First-principles data

Ca2YZn6 in P6/mmm; r2SCAN; Bader partial charge averaged over Ca sites: 1.37 e; Bader partial charge averaged over Y sites: 1.64 e; Bader partial charge averaged over Zn sites: -0.73 e